DFT results

According to RPBE, NbSb2 (space group C2/m) (remark: doubtful) has a DOS within ~0.2 eV of EF of 0.155 states/eV per atom.

At the GGA-PBE level, the RuIrNiSi₆ (100) surface (space group Imm2) (5.8 Å film) shows a DOS within ~0.2 eV of EF of 0.301 states/eV per atom.

At the GGA-PBEsol level, CuInO2 (space group P3m1) shows a DOS within ~0.2 eV of EF of 0.419 states/eV per atom and an average band velocity magnitude at EF of 1.904 10⁵ m/s.

At the PBE+D3(BJ) level, the ZnSnSb₂ (001) surface (space group P-4m2) (18.8 Å film) shows a DOS within ~0.2 eV of EF of 0.276 states/eV per atom.

At the GGA-PBEsol level, Cr₂GaC MAX phase shows a DOS within ~0.2 eV of EF of 0.814 states/eV per atom.

According to GGA-PBEsol, the WGeSi (100) surface (space group C2/m) (4.0 Å film) has a DOS within ~0.2 eV of EF of 0.985 states/eV per atom.

At the GGA-PBE level, the Ti₄CN₃ (11-20) surface (space group R-3m) (4.5 Å film) shows a DOS within ~0.2 eV of EF of 0.437 states/eV per atom.

At the GGA-PBEsol level, the Ni (111) surface (10.0 Å film) shows a DOS within ~0.2 eV of EF of 1.722 states/eV per atom, a spin polarization near the Fermi level of -80.08 % and a maximum local spin moment of 0.708 Bohr magnetons.

According to GGA-PBEsol, the VTaO₄ (100) surface (space group Cmmm) (13.1 Å film) has a DOS within ~0.2 eV of EF of 0.416 states/eV per atom, a spin polarization near the Fermi level of 67.10 % and a maximum local spin moment of 1.835 Bohr magnetons.

According to GGA-PBEsol, the (100) surface of epsilon-Ti2N (space group P42/mnm) (7.4 Å film) has a DOS within ~0.2 eV of EF of 1.183 states/eV per atom.

At the GGA-PBEsol level, the (100) surface of HfZrSi2 (space group Pmn21) (7.5 Å film) (remark: doubtful) shows a DOS within ~0.2 eV of EF of 0.423 states/eV per atom.

At the GGA-PBE level, the VAuZn₂ (110) surface (space group P4/mmm) (3.9 Å film) shows a DOS within ~0.2 eV of EF of 0.675 states/eV per atom.

At the LDA level, a sheet of MoReSe4 (space group Cm) (2 layers) shows a DOS within ~0.2 eV of EF of 0.430 states/eV per atom.

According to GGA-PBEsol, the (010) surface of Hf2ZrC3 (space group Immm) (6.9 Å film) has a DOS within ~0.2 eV of EF of 0.176 states/eV per atom.

At the revPBE level, the FeB-type HfSi (001) surface (10.4 Å film) shows a DOS within ~0.2 eV of EF of 0.613 states/eV per atom.

At the GGA-PBE level, beta-ZrSi shows a DOS within ~0.2 eV of EF of 0.273 states/eV per atom and an average band velocity magnitude at EF of 4.729 10⁵ m/s.

According to GGA-PBEsol, the CoCuSbAs (11-20) surface (space group P3m1) (3.8 Å film) has a DOS within ~0.2 eV of EF of 0.646 states/eV per atom.

At the BLYP level, the ordered Hf₀.₅Ti₀.₅Si₂ (010) surface (space group Amm2) (3.6 Å film) shows a DOS within ~0.2 eV of EF of 0.973 states/eV per atom.

At the GGA-PBEsol level, the SnSi₂CGe₂ (100) surface (space group I-4m2) (3.7 Å film) (remark: doubtful) shows a DOS within ~0.2 eV of EF of 0.100 states/eV per atom.

At the GGA-PBE level, a (001) film of PtCu2Al2 (about 13 Å thick ({110} on the underlying tetragonal axes), with Co for the outermost Cu) shows a DOS within ~0.2 eV of EF of 0.641 states/eV per atom, a spin polarization near the Fermi level of -51.02 % and a maximum local spin moment of 0.932 Bohr magnetons.

According to r2SCAN+SOC, HfPdBi (space group I4mm) has a DOS within ~0.2 eV of EF of 0.469 states/eV per atom and an average band velocity magnitude at EF of 5.240 10⁵ m/s.

At the PBE+D3(BJ) level, a sheet of MoTe2 (space group P21/m) (2 layers) shows a DOS within ~0.2 eV of EF of 0.310 states/eV per atom.

According to AM05, the (110) surface of ScVMnCo (space group P4mm) (4.1 Å film) (remark: doubtful) has a DOS within ~0.2 eV of EF of 1.015 states/eV per atom.

At the r²SCAN level, Nb₂CN (space group Pmmn) shows a DOS within ~0.2 eV of EF of 0.397 states/eV per atom.